Computed values

When tetragonal intermetallic CdSnBi$_2$ (P-4m2, #115) is calculated with r2SCAN+rVV10, the density is 8.88 g/cm³, the cohesive energy is 2.39 eV/atom and the states at Fermi level is 0.257 per eV per atom. We ran r2SCAN+rVV10 on 4H-InSb and found that its density is 5.67 g/cm³, its energy above competing phases is -180 meV/atom and its cohesive energy is 2.92 eV/atom. In experiments on InSb (F-43m), the density is 5.77 g/cm³ (300 K). In experiments on InSb (zincblende, F-43m), the cohesive energy is 128 kcal/mol. When SbNOF6 (P1, no. 1) is calculated with r2SCAN+rVV10, the density is 3.77 g/cm³, the energy above competing phases is -60 meV/atom and the cohesive energy is 3.67 eV/atom. When tetragonal palladium gold hydride PdAuH (P4/mmm, #123) is calculated with r2SCAN meta-GGA, the density is 14.42 g/cm³, the energy above competing phases is 85 meV/atom, the cohesive energy is 3.29 eV/atom and the states at Fermi level is 0.19 per eV per atom. We ran r2SCAN+rVV10 on Cu7Ni2Te12 (P-31m) and found that its density is 7.12 g/cm³, its energy above competing phases is 31 meV/atom, its cohesive energy is 3.36 eV/atom and its states at Fermi level is 0.58 per eV per atom. When monoclinic Mg$_6$(NO$_3$)(OH)$_7$F$_4$ (P2$_1$, #4) is calculated with r2SCAN+rVV10, the density is 2.48 g/cm³, the energy above competing phases is 42 meV/atom and the cohesive energy is 4.44 eV/atom. We ran r2SCAN meta-GGA on rhombohedral gallium silicide GaSi$_2$ (R-3m, #166) and found that its density is 3.35 g/cm³, its energy above competing phases is 103 meV/atom, its cohesive energy is 3.96 eV/atom and its states at Fermi level is 0.16 per eV per atom. When Mg17HgSi9 (R3) is calculated with r2SCAN meta-GGA, the density is 2.51 g/cm³ and the cohesive energy is 2.82 eV/atom. When monoclinic Sr$_2$Te$_5$Cl$_2$ (P2$_1$/c, #14) is calculated with rev-vdW-DF2, the density is 5.28 g/cm³, the energy above competing phases is 121 meV/atom and the states at Fermi level is 0.30 per eV per atom. We ran r2SCAN meta-GGA on tetragonal Mg$_4$HgCd$_3$Zn$_4$As$_8$ (I4$_1$, #80) and found that its density is 5.36 g/cm³, its energy above competing phases is 40 meV/atom and its cohesive energy is 2.33 eV/atom. We ran r2SCAN+D4 on LaBiTe (P4/nmm) and found that its density is 8.05 g/cm³, its energy above competing phases is -86 meV/atom and its states at Fermi level is 0.13 per eV per atom. We ran r2SCAN+rVV10 on triclinic Ca$_4$CoHf$_5$Ti$_5$TaO$_{28}$ (P1, #1) and found that its density is 6.51 g/cm³, its energy above competing phases is 21 meV/atom and its cohesive energy is 7.10 eV/atom. We ran r2SCAN meta-GGA on cubic nickel iridium silicide NiIrSi (F-43m, #216) and found that its density is 11.49 g/cm³, its energy above competing phases is -10 meV/atom, its cohesive energy is 6.06 eV/atom and its states at Fermi level is 0.39 per eV per atom. When MgRh2Se4 (Fd-3m) is calculated with r2SCAN+rVV10, the density is 6.12 g/cm³, the energy above competing phases is 54 meV/atom and the cohesive energy is 4.21 eV/atom. When monoclinic Cu$_5$S$_2$Cl$_3$ (C2, #5) is calculated with r2SCAN meta-GGA, the density is 4.31 g/cm³, the energy above competing phases is 14 meV/atom, the cohesive energy is 3.41 eV/atom and the states at Fermi level is 0.65 per eV per atom. When Na12Sr4Cd4GeTe12 (I23) is calculated with r2SCAN meta-GGA, the density is 4.28 g/cm³, the energy above competing phases is 118 meV/atom and the cohesive energy is 2.75 eV/atom.